compound  theory  result
Cu(111)/YVO4(100) (zircon type)  r²SCAN+rVV10 with HSE06 band edges  φBn 0.449 eV
film of Bi2O3(010) on Ba2ZrO4(110)  r²SCAN+rVV10 with HSE06 band edges  valence band discontinuity ΔEv (positive if higher in Bi2O3) -0.388 eV; conduction band discontinuity ΔEc (positive if higher in Bi2O3) -1.94 eV